* h-BN-like GaN with 16.7% B substitution on the cation sublattice, layers constrained to be planar, stress-free, Ga$_{40}$B$_{8}$N$_{48}$ SQS supercell, one configuration: DFT-LDA (remark: not checked against measurements) energy relative to the wurtzite-type (B4) structure 415.5 meV per formula unit
* gaseous W(CO)5(N2): PBE0-D3(BJ) shortest W-C distance, centre to ligand 1.999 angstrom, d$_{max}$(W-C), center to ligand 2.045 angstrom, coordination bond length W-N, central atom to ligand 2.115 angstrom, IAO atomic charge at the W centre 0.21 e, atoms-in-molecules (AIM) charge of the central W atom 1.56 e
* gas-phase reaction CH3C(CH3)O → CH3C(CH2)O + H: r2SCAN-D4//PBE0-D3(BJ) (remark: not checked against measurements) ΔH$_{rxn}$ at 298 K 380.3 kJ/mol
* formation of AsH$_{2}$Br and GaBrCl$_{2}$(H$_{2}$O) from Br$_{2}$ and GaCl$_{2}$(AsH$_{2}$)(H$_{2}$O) in aqueous solution, 1 mol dm⁻³ in pure water, undissociated forms, no explicit solvent: LC-ωPBE-D3(BJ)/SMD//B3LYP-D4 (remark: checked against only a few measurements) ΔG of reaction (25 °C) -206.9 kJ/mol
* tetragonal (P42/nmc) Hf0.5Zr0.5O2 with La on 6.25% of the cation sites, Ce on 3.12% of the cation sites and compensating vacancies on 1.56% of the O sites, stress-free, one quasi-random Zr15Hf14La2CeO63 cell: HSE (remark: the same calculation in r2SCAN+rVV10 missed its lab check) tr(ε^S)/3 (static, relative) 50.9, smallest principal static relative permittivity, strain-clamped 23.0, intermediate principal static dielectric constant at constant strain 53.1, maximum principal static dielectric constant, strain-clamped 76.5
* free-standing (011) slab of polar orthorhombic (Pca21) HfO$_{2}$ with 4 cation layers, bulk polarization along c, 1×2 supercell, transfer of 1 O²⁻ per 74 Å² cell to the positive termination from the negative one, polarity assigned as cleaved: HSE06 on r2SCAN+rVV10 geometries (remark: not checked against measurements) energy of the parent bulk crystal relative to the bulk monoclinic (P21/c) phase 72.4 meV per cation
* free-standing rock-salt (Fm-3m) GaN(110) slab with 7 cation layers, before adsorption: r2SCAN+rVV10 (remark: not checked against measurements) energy of the crystal that it was cut from relative to the bulk wurtzite (P63mc) phase 867.8 meV per cation
* gas-phase dissociative ionization e⁻ + AlHEt → AlEt + H⁺ + 2 e⁻: r2SCAN-D4//ωB97X-D3(BJ) (remark: not checked against measurements) thermodynamic energy threshold E$_{thr}$ at 0 K 15.85 eV
* reaction Mo((CH3)3CN)2(N(CH3)2)2* + O* → Mo((CH3)3CN)2(CH3NCH2)(N(CH3)2)* + OH* on Mo(110) precovered with 4.6 O per nm², surface cell area 1.75 nm²: optB88-vdW//rev-vdW-DF2 (remark: the same calculation in rev-vdW-DF2 missed its lab check on clean surfaces' barriers; the clean surface's cell may differ in width) change in transition-state energy from the clean surface, with both energies relative to the gas 0.86 eV
* AlN (wurtzite, P6_3mc), (0001)-oriented film, +3% biaxial strain: DFT-LDA (remark: the same calculation in r2SCAN+rVV10 missed its lab check) square of the thickness-mode electromechanical coupling factor k$_{t}$ 17.7 %
* LaF3(0001), reaction La* + F* + Hacac(g) → La(acac)* + HF(g) at a top La atom (originally bonded to 9 F), 1.33 nm² cell: rev-vdW-DF2//r2SCAN+rVV10 (remark: not checked against measurements) reaction energy of ligand uptake 0.06 eV
* atomic I adsorbed on Sc/Si-terminated ScSi(010) (axes c < a < b): rev-vdW-DF2 (remark: this method missed its lab check on binding energies; the program warned about an electronic state) Gibbs free energy change on adsorption (harmonic) at 200 °C and 10 Pa -2.87 eV, Gibbs free energy change on adsorption (harmonic) at 300 °C and 10 Pa -2.67 eV, Gibbs free energy change on adsorption (harmonic) at 400 °C and 10 Pa -2.47 eV
* gas-phase ion-pair formation e⁻ + InMe2Cl → InMe2⁺ + Cl⁻ + e⁻: CCSD(T)//ωB97X-D3(BJ) (remark: not checked against measurements) thermodynamic energy threshold E$_{thr}$ at 0 K 6.65 eV
* elementary step SiF$_{2}$N(CH$_{3}$)$_{2}$* + * → SiFN(CH$_{3}$)$_{2}$* + F* on NbSi$_{2}$(10$\bar{1}$2) with Si termination: rev-vdW-DF2 (remark: not checked against measurements) reaction energy relative to isolated adsorbed species, without coadsorbate interactions 0.45 eV
* gas-phase dissociative ionization e⁻ + FeCp(OH) → FeCp + OH⁺ + 2 e⁻: PBE0-D3(BJ)//ωB97X-D3(BJ) (remark: not checked against measurements; a ground state's spin is unsure) thermodynamic energy threshold E$_{thr}$ at 0 K 17.33 eV
* amorphous Si$_{2}$N$_{2}$O surface terminated with 1.7 NH$_{2}$, 3.4 OH and 3.4 NH groups per nm², reaction O-H* + PCl3 → O-PCl2* + HCl, in-plane cell area 1.18 nm², pressure of the gas 10 Pa: transition-state theory on ωB97M-V//r2SCAN+rVV10 (remark: r2SCAN+rVV10 missed its lab check on sticking probabilities; its edge-sharing tetrahedra may be unusually reactive; one patch of a glass that a learned potential made; the adsorbed by-product has given its proton to another atom; the slab has a lower form; with estimated vibrations) log10 of the site-normalised net rate (s⁻¹) at 150 °C, parallel reactions not considered -9.5, log10 of the site-normalised net rate (s⁻¹) at 250 °C, parallel reactions not considered -7.9, log10 of the site-normalised net rate (s⁻¹) at 350 °C, parallel reactions not considered -6.8, log10 of the site-normalised net rate (s⁻¹) at 450 °C, parallel reactions not considered -6.0